| Compound | Space group | System | Method | Remark | Net moment [μB per atom] |
|---|---|---|---|---|---|
| Sc4CoAg3 | P4/mmm | +2.4% uniaxial strain along [001] | r²SCAN | - | 0.07 |
| AlCu6Ti5 | Immm, #71 | - | r²SCAN | - | 0.38 |
| VMg2PN4 | Fmm2, #42 | - | HSE | - | 0.00 |
| NpBr4 | I41/amd | +0.75% biaxial strain in the (100) plane | r²SCAN | - | 0.60 |
| Pt9FeTi2 | P4/mmm, #123 | - | r²SCAN | not the ground state | 0.43 |
| CrSrO2 | P4/mmm, #123 | +2% biaxial strain in the (100) plane, other dimensions held | vdW-DF2 | - | 0.00 |
| SnGaFe4Os2 | Amm2, #38 | -1.2% biaxial strain in the (010) plane | GGA-PBEsol | - | 1.18 |
| Al5PdTb | P4/mmm, #123 | - | LDA (VWN) | - | 0.81 |